Calculated properties

PET-OMat-S (machine-learned potential) run on beta-Sn in I4₁/amd, -2.4% strain applied along the [100] axis finished: E_strain = 0.629 meV/atom, axial stress under uniaxial loading (tensile positive) = -0.390 GPa
GGA-PBEsol run on BeCd₃S₄ in P4̄3m, (001) in-plane biaxial strain of +0.5% finished: E_strain = 0.168 meV/atom, ⟨σ∥⟩ (tension positive) = 0.346 GPa
PET-MAD-S 1.6 (machine-learned potential) run on Li2Ba2ZrS5 in C2/m, +1% biaxial strain in the (001) plane, other dimensions held finished: E_strain = 1.709 meV/atom, ⟨σ∥⟩ (tension positive) = 1.155 GPa
r²SCAN run on LaLuV₂O₈ in I4̄m2, (001) in-plane biaxial strain of +0.5% finished: E_strain = 0.489 meV/atom, ⟨σ∥⟩ (tension positive) = 1.108 GPa
CHGNet 0.3.0 (machine-learned potential) run on D019 WCo₃, (101̄0) in-plane biaxial strain of +3% finished: E_strain = 18.41 meV/atom, ⟨σ∥⟩ (tension positive) = 7.956 GPa
PET-MAD-S 1.6 (machine-learned potential) run on hexagonal LiO in P6₃/mmc, (101̄0) in-plane biaxial strain of +0.8% finished: E_strain = 0.598 meV/atom, ⟨σ∥⟩ (tension positive) = 1.494 GPa
SevenNet-l3i5 (machine-learned potential) run on HfSiO4 in I41/amd, +2% biaxial strain in the (110) plane, other dimensions held finished: E_strain = 13.55 meV/atom, ⟨σ∥⟩ (tension positive) = 9.485 GPa
LDA run on La4Se3O4 in Amm2, -2.4% biaxial strain in the (010) plane, other dimensions held finished: E_strain = 15.42 meV/atom, ⟨σ∥⟩ (tension positive) = -5.387 GPa
r²SCAN run on BaSrSeSO₈ in P3m1, (101̄0) in-plane biaxial strain of -1% finished: E_strain = 0.619 meV/atom, ⟨σ∥⟩ (tension positive) = -0.613 GPa
r²SCAN run on Cs₂SrCdCl₆ in Fm3̄m, (110) in-plane biaxial strain of -0.8% finished: E_strain = 0.617 meV/atom, ⟨σ∥⟩ (tension positive) = -0.385 GPa
PET-MAD-S 1.6+D3(BJ) (machine-learned potential) run on SrIn₂O₄ in Pnma, -3% (010) biaxial strain, out-of-plane dimension fixed finished: E_strain = 25.57 meV/atom, ⟨σ∥⟩ (tension positive) = -10.96 GPa
GGA-PBEsol run on GaAlNP in R3m, (0001) in-plane biaxial strain of -0.5% finished: E_strain = 0.563 meV/atom, ⟨σ∥⟩ (tension positive) = -1.114 GPa